DFT results

C$_{2}$H$_{4}$_ads on platinum (111) by RPBE//rev-vdW-DF2 (remark: the same calculation in rev-vdW-DF2 missed its lab check on binding energies) → ΔG$_{ads}$ (harmonic approximation, 200 °C, 10 Pa) 0.54 eV, ΔG$_{ads}$ (harmonic approximation, 300 °C, 10 Pa) 0.80 eV, ΔG$_{ads}$ (harmonic approximation, 400 °C, 10 Pa) 1.05 eV
reaction Ni(CH3N(CH3)CH2C(CH3)O)(dmap)* → Ni(dmap)* + CH3N(CH3)CH2C(CH3)O* on Ni/Si-terminated NiSi(111), dmap: 1-dimethylamino-2-propoxide by rev-vdW-DF2 (remark: this method puts whole depositions too far uphill) → reaction energy at infinite separation of the adsorbed species -1.84 eV